Calculated properties

Q: What does r2SCAN+rVV10 give for H2 adsorbed on a full inhibitor layer of chlorotrimethylsilane (bound by SiMe3Cl + H* → SiC3H9* + HCl; 2.7 per nm²) on a-Al2O3 slab with 7.2 surface OH per nm² (lateral cell area: 1.11 nm²) (remark: one patch of a glass that a learned potential made; the slab has a lower form)?
A: The nearest-neighbour distance from the molecule's H to surface Al is 2.80 Å and the net molecular charge in the adsorbed state (Bader partitioning) is -0.01 e.